{"compound": "Ta3As", "space_group": "I-4", "method": "DFT (r2SCAN)", "optical dielectric constant (real part, 633 nm)": 2.6, "imaginary dielectric function ε2(633 nm)": 25}
{"compound": "Au1 Si2 Y2", "space_group": "P4/mbm", "method": "DFT (r2SCAN)", "optical dielectric constant (real part, 633 nm)": 7.7, "imaginary dielectric function ε2(633 nm)": 17}
{"compound": "Nb3 Sn2 Ta3", "space_group": "Pmm2", "method": "DFT (r2SCAN)", "optical dielectric constant (real part, 633 nm)": 2.4, "imaginary dielectric function ε2(633 nm)": 26}
{"compound": "Ag2 Au3 Ba2", "space_group": "Cmcm", "method": "DFT (r2SCAN)", "optical dielectric constant (real part, 633 nm)": -4.8, "imaginary dielectric function ε2(633 nm)": 14}